DFT results

## GaN, complex of Li incorporated on the Ga sublattice and Fe incorporated on the Ga sublattice, charge -2, spin 5/2, about Cs symmetry, nucleus: N with 3 Ga at 1.93 to 1.94 Å and 1 Fe at 2.02 Å, 2.02 Å from the atom with the most spin
DFT-HSE06 results
¹⁴N A-tensor eigenvalue of smallest magnitude: 4.97 MHz
¹⁴N A-tensor eigenvalue of intermediate magnitude: 5.13 MHz
A(¹⁴N) principal value (largest in magnitude): 8.10 MHz
core-polarization correction to the ¹⁴N Fermi-contact hyperfine coupling: -1.22 MHz

## AlN, Li incorporated on the Al sublattice, charge +1, spin 3/2, about C3v symmetry, nucleus: N with 3 Al at 1.87 Å and 1 Li at 2.01 Å, 3.28 Å from the atom with the most spin
DFT-HSE06 results
¹⁴N A-tensor eigenvalue of smallest magnitude: 1.88 MHz
¹⁴N A-tensor eigenvalue of intermediate magnitude: 1.88 MHz
A(¹⁴N) principal value (largest in magnitude): 11.6 MHz
core-polarization correction to the ¹⁴N Fermi-contact hyperfine coupling: -3.96 MHz

## β-Si₃N₄, Ir incorporated on the Si sublattice, charge 0, spin 1/2, about Cs symmetry, nucleus: N with 3 Si at 1.72 Å, 4.41 Å from the atom with the most spin
DFT-HSE06 results
¹⁴N A-tensor eigenvalue of smallest magnitude: 2.88 MHz
¹⁴N A-tensor eigenvalue of intermediate magnitude: 2.95 MHz
A(¹⁴N) principal value (largest in magnitude): 5.40 MHz
core-polarization correction to the ¹⁴N Fermi-contact hyperfine coupling: -0.73 MHz

## hexagonal BN, complex of a missing B atom and antisite N on the B sublattice, at the measured lattice, charge -2, spin 1/2, about C1 symmetry, nucleus: N with 1 N at 1.42 Å and 2 B at 1.46 to 1.52 Å, 1.42 Å from the atom with the most spin
DFT-HSE06 results
¹⁴N A-tensor eigenvalue of smallest magnitude: -0.01 MHz
¹⁴N A-tensor eigenvalue of intermediate magnitude: -5.25 MHz
A(¹⁴N) principal value (largest in magnitude): -5.69 MHz
core-polarization correction to the ¹⁴N Fermi-contact hyperfine coupling: -0.72 MHz